Calculated properties

the reaction CH2CCHCC* → CHCCHCC* + H* on Al/Rh-terminated RhAl(110)
functional: rev-vdW-DF2
remark: not checked against measurements
reaction energy (each species adsorbed separately): -0.06 eV

H elimination from cyclo[CH₂CHCHCHCHCH]* to give C₆H₆* and H* on the (321) facet of Mo
functional: r2SCAN+rVV10//rev-vdW-DF2
remark: not checked against measurements
reaction energy (each species adsorbed separately): -0.81 eV